Computed values

Q: What does WC give for rhombohedral LaBiAl2O6 in R3 (remark: doubtful: it includes the strain energy of another functional's geometry)?
A: The ΔHf is -2.8 eV/atom.

Q: What does CAM-B3LYP give for rhombohedral Pb7STe6 in R-3m?
A: The theoretical bandgap energy is 3.2 eV.

Task: estimate the MGGAC result for SrMgAsH in P3m1.
Answer: hole effective mass (harmonic mean over directions) 0.531 m0

Q: What does DFT-HSE06 give for monoclinic BaNaAuF6 in C2?
A: The atomic volume is 18 Å³/atom.

Task: estimate the GFN1-xTB (tight binding) result for orthorhombic In2AlBP4 in Amm2.
Answer: atomic volume 21 Å³/atom

Q: What does DFT-HSE06 give for orthorhombic Au2GeSSe2 in Imm2?
A: The theoretical bandgap energy is 0.0 eV.

Q: What does DFT-PBEsol give for orthorhombic cadmium diphosphide (under uniaxial strain of -0.5% in the [010] direction)?
A: The strain-induced change in total energy is 0.107 meV/atom and the uniaxial tensile stress (negative in compression) is -0.299 GPa.

Q: What does DFT-PBEsol give for KCaSb in P4/nmm?
A: The K0 is 20 GPa.

Q: What does DFT-HSE06 give for V4GaSnC2 in P-6m2?
A: The stiffness matrix element C33 is 310.6 GPa, the stiffness matrix element C44 is 139.6 GPa, the Poisson's ratio νH in the Hill approximation is 0.250, the speed of sound (longitudinal, polycrystalline) is 6.997 km/s, the shear sound speed (polycrystalline) is 4.042 km/s and the Debye characteristic temperature from elastic data is 578.4 K.

Q: What does SevenNet-l3i5 (machine-learned potential) give for V2ZnPd5 in I4/mmm?
A: The stiffness matrix element C44 is 78.18 GPa, the Poisson's ratio νH in the Hill approximation is 0.347, the speed of sound (longitudinal, polycrystalline) is 4.880 km/s, the shear sound speed (polycrystalline) is 2.362 km/s and the Debye characteristic temperature from elastic data is 322.4 K.

Q: What does CHGNet 0.3.0+D3(BJ) (machine-learned potential) give for trigonal MgBe5S2Te4 in P3m1 (under uniaxial strain of -1.5% in the [0001] direction)?
A: The min. optical phonon freq. at Γ (imag. as negative) is 14.38 1/cm.

Q: What does rVV10 give for Pd5SnSe2 in I4/mmm (-1.5% biaxial strain in the (001) plane)?
A: The D(E) averaged from about 0.2 eV below to about 0.2 eV above EF is 0.398 states/eV per atom, the strain-induced change in total energy is 3.225 meV/atom and the direction-averaged in-plane stress σip (positive for tension) is -2.060 GPa.

Task: estimate the DFT-r2SCAN result for cubic NaBaLaWO6 in F-43m.
Answer: atomic volume 16 Å³/atom

Q: What does r²SCAN+D3(BJ) give for tetragonal Ba2CuO2F2 in I4/mmm?
A: The D(E) averaged from about 0.2 eV below to about 0.2 eV above EF is 0.105 states/eV per atom.

Task: estimate the DFT-PBEsol result for ThSiSe in I4/mmm (+4.5% shear strain between [110] and [001]).
Answer: nearest-neighbor distance averaged over all atoms 2.890 angstrom, shortest bond length from Si to its first coordination sphere 2.797 angstrom and longest Si bond length in the first coordination shell 3.069 angstrom

Q: What does DFT-PBEsol give for BaInSnH in P3m1?
A: The stiffness matrix element C13 is 21.24 GPa, the stiffness matrix element C33 is 41.80 GPa, the stiffness matrix element C44 is 31.78 GPa, the Poisson's ratio νH in the Hill approximation is 0.205, the speed of sound (longitudinal, polycrystalline) is 3.550 km/s and the shear sound speed (polycrystalline) is 2.163 km/s.